DFT results

Compound; Symmetry; System; Method; Remark; Result
trigonal Ag7Au3In2; P3m1, No. 156; neutral antisite Au on the Ag sublattice (site 3 of 7), 48-atom cell, from the pure elements; DFT-PBEsol; -; formation energy -0.14 eV
hexagonal Al3IrTa2; P6_3/mmc, No. 194; -; BEEF-vdW; -; DOS within ~0.4 eV of EF 0.523 states/eV per atom
(001)-oriented tetragonal Ca4NSn2 surface; I4_1/amd, No. 141; 14.3 Å film; DFT-HSE06; -; calculated VBM–CBM gap 0.00 eV
(10-10)-oriented trigonal Co3HfZr2 surface; P-3m1, No. 164; 3.8 Å film; DFT-r2SCAN; doubtful; surface energy γ 2.30 J m⁻²